{"formula": "Ta_3 on fully CH₃-terminated Si(111) (one CH₃ on each top Si atom)", "case": "minimum-energy configuration found, non-reacted with the surface", "xc": "rev-vdW-DF2", "remark": "the same calculation in r2SCAN+rVV10 missed its lab check; may include a change of the surface itself; rests on an intact structure that is metastable against reacting with the surface", "energy released per atom when isolated adatoms aggregate into the cluster (positive if exothermic) [eV]": 3.68, "adatom detachment energy (one atom, final state an isolated adatom) [eV]": 6.00, "E_f/atom, referenced to the bulk metal [eV]": 4.38, "energy released per atom on forming the adsorbed cluster from free gas-phase atoms (positive if exothermic) [eV]": 3.87}